DFT results

Formula & Space group & Case & Method & Remark & Result \\
\hline
Au2NaK2CsAs2 & Pm & - & r²SCAN & - & energy of formation -0.58 eV per atom \\
Sc2Y2BBr5 & C2/m & Se_Br center (next to 3 Sc and 1 Y), 1 out of 15 & GGA-PBEsol & doubtful: the average over energy may be far from the value at the Fermi level itself, and can even change the other way & density of states within about 0.4 eV of the Fermi level 0.379 states/eV per atom \\
Al3Pt4Y2Ge & P-4m2 & V_Y^{0} center, supercell size: 30 atoms & r²SCAN & - & mean outward shift of the defect site's first shell of neighbours -0.012 Å; largest shift of a host atom 0.087 Å \\
Cu3CsO2 & P-3m1 & Zn_Cu center, 1 out of 18 & GGA-PBEsol & - & calculated widest gap near the Fermi level 0.885 eV; calculated gap between filled and empty levels 0.206 eV \\
Rb2Li4Br5Cl & C2 & - & GGA-PBEsol & - & volume 26.0 Å³ per atom \\
AlPd2LaMg(100) & P4/nmm & 6.4 Å slab & HSE & - & density of states within about 0.2 eV of the Fermi level 0.506 states/eV per atom \\
MgHgS2 & Cm & - & GAM & - & calculated widest gap near the Fermi level 1.503 eV; calculated gap between filled and empty levels 1.503 eV \\
CoIrGe2(110) & P4/mmm & 8.2 Å slab & vdW-DF2 & - & net moment 0.00 μB per atom \\
PuI3 (plutonium triiodide) & Cmcm & nanosheet, 1 monolayer & rVV10 & - & energy of formation -1.49 eV per atom \\
MoHfN & P3m1 & - & SCAN & - & density of states within about 0.4 eV of the Fermi level 0.350 states/eV per atom \\
BN & F-43m & neutral N interstitial, 54-atom cell, B-rich & r²SCAN & - & defect formation energy 12.51 eV \\
WSb2S(110) & C2/m & 12.5 Å slab & GGA-PBEsol & - & work function 4.49 eV \\